compound & symmetry & case & method & remark & result \\
\hline
Y$_{2}$ScPt$_{6}$Pd$_{3}$ & C2/m & +0.75% biaxial strain in the (010) plane & r²SCAN & - & longest Y bond length in the first coordination shell 2.921 angstrom; strain perpendicular to the (010) plane -0.597 % \\
M'-type yttrium orthotantalate & - & -2% biaxial strain in the (100) plane & r²SCAN & - & longest Y bond length in the first coordination shell 2.467 angstrom; strain perpendicular to the (100) plane 1.327 % \\
SrYScTe4 & P2/m & +2.4% biaxial strain in the (001) plane & HSE06 & - & longest Y bond length in the first coordination shell 3.105 angstrom; strain perpendicular to the (001) plane -1.994 % \\
YMoO$_{3}$ & Pnma & - & HSE06 & not the ground state & longest Y bond length in the first coordination shell 2.820 angstrom \\
Y2SSe2 & Immm & -1.5% biaxial strain in the (100) plane & r²SCAN & - & longest Y bond length in the first coordination shell 2.841 angstrom; strain perpendicular to the (100) plane 0.555 % \\
Y$_{2}$Fe$_{2}$CSi$_{2}$ & C2/m & at 3 GPa & r²SCAN & - & longest Y bond length in the first coordination shell 2.548 angstrom; volumetric change -2.155 % \\
Y$_{2}$Ag$_{2}$Se$_{3}$S & Cm & at 8 GPa & r²SCAN & - & longest Y bond length in the first coordination shell 2.819 angstrom; volumetric change -13.31 % \\
La2Y2O4TeSe & Amm2 & -1% biaxial strain in the (001) plane & r²SCAN & - & longest Y bond length in the first coordination shell 2.236 angstrom; strain perpendicular to the (001) plane 0.626 % \\